Calculated properties

| compound | symmetry | method | remark | result |
|---|---|---|---|---|
| Pt6PbSb | No. 123 | RPBE | - | volume 17.8 Å³ per atom |
| BaAl2ZrO6 | No. 123 | SevenNet-l3i5 (machine-learned potential) | without LO-TO splitting | top optical phonon 902 cm⁻¹ |